DFT results

We ran PBEsol on BaTa$_{2}$As$_{2}$O$_{11}$ (space group No. 166) and found that its ΔE$_{f}$ is -2.30 eV per atom.

When Nb$_{2}$AlW$_{12}$ (space group No. 87) is calculated with HSE06, the density of states within about 0.4 eV of the Fermi energy is 0.479 states/eV per atom.

When Sc$_{2}$SbSe (space group No. 166) is calculated with BEEF-vdW, the density of states within about 0.2 eV of the Fermi energy is 0.495 states/eV per atom and the mean magnitude of the group velocity on the Fermi surface is 4.732 10⁵ m/s.

When RbLa$_{2}$TlSe$_{4}$ (space group No. 187) is calculated with PBEsol, the directional harmonic mean hole mass ⟨1/m$_{h}$*⟩⁻¹ is 0.942 mₑ.

When ZrRhGa (space group No. 62) is calculated with r2SCAN+SOC, the atomic volume is 17.0 A^3/atom.

When VPdCoNi (space group No. 47) is calculated with RPA@PBEsol (remark: doubtful: it includes the strain energy of another functional's geometry), the ΔE$_{f}$ is -0.13 eV per atom.

When A15 V3Pd (space group Pm-3n) is calculated with PBEsol (remark: doubtful), the density of states within about 0.2 eV of the Fermi energy is 1.637 states/eV per atom.

When TiMoSi$_{2}$C$_{4}$ (space group No. 156) is calculated with MACE-MPA-0 (machine-learned potential), the incompressibility is 174 GPa.

When K$_{4}$Ta$_{3}$NbO$_{12}$ (space group No. 229) (+2% biaxial strain in the (111) plane) is calculated with HSE12, the calculated bandgap is 3.57 eV.

We ran r2SCAN+rVV10 on GeSb$_{4}$Se$_{7}$ (space group No. 164) and found that its lattice parameter a is 4.019 Å, its unit-cell edge length c is 22.54 Å, its density is 5.860 g cm⁻³, its mean nearest-neighbour (NN) spacing is 2.812 Å, its d$_{min}$(Se–first shell) is 2.788 Å and its longest Se–X distance (X = first-shell neighbor) is 2.998 Å.

We ran r2SCAN on Ga$_{2}$AlN$_{2}$P (space group No. 44) (-0.5% biaxial strain in the (010) plane) and found that its atomic volume is 13.6 A^3/atom.

When Na8Ba2Bi3Sb (space group Pm) is calculated with PET-MAD-S 1.6 (machine-learned potential), the atomic volume is 32.5 A^3/atom.

When Cr$_{4}$InTe$_{8}$ (space group No. 216) (spins parallel) is calculated with HSE12s, the maximum site-projected spin moment is 3.388 μ_B.

When Cd6STeSe4 (space group C2/m) is calculated with r2SCAN, the atomic volume is 23.5 A^3/atom.

When Nb$_{2}$Ge (space group No. 139) is calculated with r2SCAN, the density of states within about 0.2 eV of the Fermi energy is 0.505 states/eV per atom, the mean magnitude of the group velocity on the Fermi surface is 4.725 10⁵ m/s, the arithmetic mean of the Voigt and Reuss shear moduli is 89.46 GPa, the VRH Young's modulus is 230.2 GPa, the stiffness matrix element C11 is 279.3 GPa and the stiffness matrix element C12 is 130.1 GPa.

When Ru$_{5}$Si$_{3}$ (space group No. 65) is calculated with r2SCAN-L (remark: doubtful: it includes the strain energy of another functional's geometry), the ΔE$_{f}$ is -0.24 eV per atom.

When CrPt2 (space group Cmcm) is calculated with PBEsol, the ΔE$_{f}$ is -0.17 eV per atom.

We ran revTPSS on Z-phase NbCrN (+0.8% biaxial strain in the (100) plane) and found that its density of states within about 0.2 eV of the Fermi energy is 0.371 states/eV per atom.

We ran SCAN on Na$_{2}$PtC$_{6}$N$_{6}$ (space group No. 162) (+0.5% biaxial strain in the (0001) plane) and found that its calculated bandgap is 6.21 eV.

When V$_{5}$Mo$_{3}$ (space group No. 123) (+2.4% uniaxial strain along [001]) is calculated with CHGNet 0.3.0 (machine-learned potential), the atomic volume is 14.2 A^3/atom.

When FeIr$_{2}$Ga$_{3}$ (space group No. 123) (on the lattice of FeCo2Ga3) is calculated with r2SCAN (remark: doubtful: it relaxed to a cell whose proportions differ from the given one's by over 8%), the density of states within about 0.2 eV of the Fermi energy is 0.359 states/eV per atom, the arithmetic mean of the Voigt and Reuss shear moduli is 112.8 GPa, the VRH Young's modulus is 304.1 GPa, the stiffness matrix element C11 is 594.6 GPa, the stiffness matrix element C12 is 199.1 GPa and the stiffness matrix element C13 is 305.5 GPa.

When Ru$_{2}$RhNi$_{2}$Ti$_{5}$ (space group No. 166) is calculated with PBEsol, the density of states within about 0.2 eV of the Fermi energy is 0.960 states/eV per atom.

When Cs$_{2}$KZrOF$_{5}$ (space group No. 107) is calculated with SevenNet-l3i5+D3(BJ) (machine-learned potential), the ΔE$_{f}$ is -3.19 eV per atom.

When ZrV$_{3}$ (space group No. 129) is calculated with HISS+SOC (remark: doubtful: it relaxed to a cell whose proportions differ from the given one's by over 8%), the atomic volume is 15.7 A^3/atom.